First-principles data

bare Ag(111), ordered monolayer of the carboxylic acid C13H26O2 (R-COOH → RCOO* + ½ H2, R = dodecyl), 5.56 molecules per nm², 2 per cell; rev-vdW-DF2; number of gauche bonds in the tails 0 per cell; mean number of bonds to the surface 2.5 per molecule; mean bond length from the molecule's O to the surface's Ag 2.32 Å
gaseous Al(EtCp)Cl2, 10 Pa in 100 Pa of N2; unimolecular rate theory on ωB97M(2)//PBE0-D3(BJ) (remark: the same calculation in ωB97M-V missed its lab check on main-group rates); log10 of an upper bound on the total one-step unimolecular decomposition rate in s⁻¹ (100 °C) -14.7; log10 of an upper bound on the total one-step unimolecular decomposition rate in s⁻¹ (200 °C) -8.8; log10 of an upper bound on the total one-step unimolecular decomposition rate in s⁻¹ (300 °C) -4.9; log10 of an upper bound on the total one-step unimolecular decomposition rate in s⁻¹ (400 °C) -2.2; temperature at which an upper bound on the total one-step unimolecular decomposition rate reaches 0.01 s⁻¹ 410 °C